Computed values

formula  space group  case  theory  remark  result
WC-type niobium nitride  -  Fe atom occupying a Nb lattice site (FeNb), 1 in 18  MACE-MPA-0 (machine-learned potential)  -  substitution energy 2.62 eV
IrCu₃  #194  neutral missing Ir atom (VIr), 24-atom cell, Cu-rich  PBEsol  -  defect formation energy 1.08 eV
Cu₃NbS₃Se  #160  P atom occupying a Se lattice site (PSe), 1 in 4  PET-OMAD-S (machine-learned potential)  -  substitution energy 1.25 eV
indium(III) telluride (In₂Te₃)  #167  (10-11) face, 12.2 Å film  HSEsol  doubtful: this k-mesh is coarse for a metal  ionization potential 5.52 eV
FeCo₃  #164  -  MEAM (force field)  -  bulk modulus 195 GPa
Al₇SiP₆As₂  #44  middle pair  PBEsol  -  computed widest gap near the Fermi level 1.208 eV; computed gap between filled and empty levels 0.000 eV
Ba2Pd6AlSb  R-3m  (11-20) surface, 10.3 Å film  optB88-vdW  -  computed band gap 0.00 eV
ZrTi₂PtSi₄  #6  Au atom occupying a Pt lattice site (AuPt), 1 in 4  PBEsol  -  density of states within about 0.4 eV of the Fermi level 0.584 states/eV per atom
Ga₂Se₂Te  #109  Ag atom occupying a Ga lattice site (AgGa), 1 in 12  PBEsol  -  substitution energy 2.31 eV
ZnAl  P4/mmm  (110) surface, 9.9 Å film  HSE06  -  computed band gap 0.00 eV
Rb₂AcLaSe₄  #10  Ba atom occupying a La lattice site (BaLa), 1 in 4  HSE06  -  computed widest gap near the Fermi level 3.192 eV; computed gap between filled and empty levels 0.000 eV
Y₂Pd₂In  #127  -  r²SCAN  -  density of states within about 0.4 eV of the Fermi level 0.544 states/eV per atom